An interstitial Ru atom in monoclinic HfO2 (μ_tot(q = +3) = 1 μB, μ_tot(q = +2) = 2 μB) was studied in HSE06 (remark: a lower electronic state was found; the spin is unsure; from an extrapolated curve; such barriers missed their lab check, and real ones can be far lower), where its classical thermal barrier for electron capture from the 1D configuration-coordinate model, starting charge state +3 equals 0.47 eV.